Calculated properties

Compound	Theory	Remark	Result
one N2 molecule on free-standing nanoporous graphene (one C6 ring removed, 6 pore-edge C atoms replaced by O)	transition-state theory on r²SCAN+rVV10	not checked against measurements; rough, by a factor of ten or more; no tunnelling	log10 of the rate of crossing the barrier through the sheet in s⁻¹ (per opening, from the gas at 1 bar, 25 °C) 3.3; log10 of the prefactor for crossing the barrier through the sheet in s⁻¹ (per opening, from the gas at 1 bar, 25 °C) 4.6; log10 of the rate of crossing the barrier through the sheet in s⁻¹ (per opening, from the gas at 1 bar, 400 °C) 4.6; log10 of the prefactor for crossing the barrier through the sheet in s⁻¹ (per opening, from the gas at 1 bar, 400 °C) 5.2
one Cl atom on free-standing graphene with a six-atom hole (one ring) whose 6 rim atoms each carry one H	transition-state theory on rev-vdW-DF2 on r²SCAN+rVV10 geometries	not checked against measurements; rough, by a factor of ten or more; no tunnelling	log10 of the rate of crossing the barrier through the sheet in s⁻¹ (from where it lands, 25 °C) -14.4; log10 of the rate of crossing the barrier through the sheet in s⁻¹ (from where it lands, 400 °C) 0.2